According to RPBE//r2SCAN+rVV10, Si(111), with one H on each top Si atom, after replacing 0.9 H per nm² by Br (1.15 nm² cell) (remark: r2SCAN+rVV10 missed its lab check on level shifts) has a vacuum-level shift ΔE_vac from the unmodified surface, with the slab-interior potential as reference of 0.19 eV. At the rev-vdW-DF2//r2SCAN+rVV10 level, hydroxyl-terminated monoclinic-phase HfO2(-111) carrying 2.3 singly coordinated and 2.3 bridging OH groups per nm², after 3.1 OH groups per nm² were each replaced by one F (1.31 nm² cell) shows a vacuum-level shift ΔE_vac from the unmodified surface, with the slab-interior potential as reference of 0.57 eV. At the HSE06//r2SCAN+rVV10 level, a rearranged configuration of a-Si3N4 with surface NH2 and NH after Br-for-NH2 substitution at 1.7 nm⁻² (1.16 nm² cell) (remark: one patch of a glass that a learned potential made) shows a vacuum-level shift ΔE_vac from the unmodified surface, with the slab-interior potential as reference of 0.62 eV. At the HSE06//r2SCAN+rVV10 level, an initially uncovered monoclinic-phase ZrO2 (-111) facet following adsorption of 0.8 HCl per square nanometre (1.33 nm² cell) shows a vacuum-level shift ΔE_vac from the unmodified surface, with the slab-interior potential as reference of 0.11 eV. At the HSE06//r2SCAN+rVV10 level, a rearranged variant of OH/a-Al2O3 after 0.9 F-for-OH substitutions per nm² (1.11 nm² cell) (remark: one patch of a glass that a learned potential made) shows a vacuum-level shift ΔE_vac from the unmodified surface, with the slab-interior potential as reference of 0.18 eV. At the rev-vdW-DF2//r2SCAN+rVV10 level, AlN(10-10), with one F on each top Al and one H on each top N, after adsorbing 2.2 HF per nm² (0.93 nm² cell) (remark: a rebuilt layer, which a real surface needn't reach) shows a vacuum-level shift ΔE_vac from the unmodified surface, with the slab-interior potential as reference of -1.36 eV. At the RPBE//r2SCAN+rVV10 level, an InP(110) slab with 0.7 HCl per nm² adsorbed on its originally bare surface (1.47 nm² cell) (remark: r2SCAN+rVV10 missed its lab check on level shifts) shows a vacuum-level shift ΔE_vac from the unmodified surface, with the slab-interior potential as reference of 0.30 eV. At the rev-vdW-DF2//r2SCAN+rVV10 level, initially bare wurtzite-structure ZnO(10-10) in which each of 1.5 O per nm² has been replaced by 2 Cl (1.34 nm² cell) shows a vacuum-level shift ΔE_vac from the unmodified surface, with the slab-interior potential as reference of 0.48 eV. According to RPBE//r2SCAN+rVV10, hydroxylated anatase TiO2 (001) surface, terminal OH density 4.7 nm⁻², following replacement of 0.8 OH nm⁻² by Br (1.28 nm² cell) (remark: a rebuilt layer, which a real surface needn't reach) has a vacuum-level shift ΔE_vac from the unmodified surface, with the slab-interior potential as reference of 0.32 eV. At the RPBE//r2SCAN+rVV10 level, Si0.5Ge0.5(100)-(2×1) with one Cl per dimer atom, after substituting F for 0.8 Cl per nm² (1.23 nm² cell) (remark: one random arrangement of the alloy; r2SCAN+rVV10 missed its lab check on level shifts) shows a vacuum-level shift ΔE_vac from the unmodified surface, with the slab-interior potential as reference of 0.07 eV. According to RPBE//r2SCAN+rVV10, hydroxylated bixbyite In2O3(111), with 3.4 bridging OH per nm², after replacing 3.4 OH per nm² by Br (1.78 nm² cell) has a vacuum-level shift ΔE_vac from the unmodified surface, with the slab-interior potential as reference of 1.53 eV. According to r2SCAN+rVV10, α-cristobalite SiO2(101) with 4.9 × 10^14 cm⁻² single silanols, after adsorbing 2.5 × 10^14 cm⁻² HCl (1.63 nm² cell) has a vacuum-level shift ΔE_vac from the unmodified surface, with the slab-interior potential as reference of 0.77 eV.